| formula | system | functional | remark | quadrupole coupling C_Q of ¹⁷O [MHz] |
|---|---|---|---|---|
| InGaZnO4 in a low-density amorphous state at 5.53 g/cm³ | O atom (bonded to 1 In and 2 Ga at 1.81 to 2.15 Å), quenched structure 7, no defects | HSE06 on r2SCAN geometries | such values missed their lab check; a learned potential made the glass | 5.66 |
| amorphous In-Ga-O with In:Ga = 1:1 | O atom (bonded to 1 In and 2 Ga at 1.83 to 2.16 Å), quenched structure 4, no defects | HSE06 on r2SCAN geometries | such values missed their lab check; a learned potential made the glass | 6.05 |